DFT results

## half-Heusler ErAuSn (space group F-43m), neutral Er vacancy, 24-atom cell
HSE06 results
density of electronic states g(E) within roughly 0.4 eV on either side of the Fermi level: 0.346 states/eV per atom
spin polarisation near the Fermi level: -6.82 %
total spin moment per cell: 21.56 Bohr magnetons
maximum spin magnetic moment on a single atom: 3.041 Bohr magnetons